Calculated properties

At the r2SCAN+D3(BJ)-ATM level, monoclinic Au2 Cs1 F7(001) (space group C2/c) (6.3 Å thick film) shows a CBM depth below vacuum of 5.60 eV.

According to r2SCAN, orthorhombic Bi2 S1 Se2(010) (space group Pnma) (6.1 Å thick film) has a CBM depth below vacuum of 3.61 eV.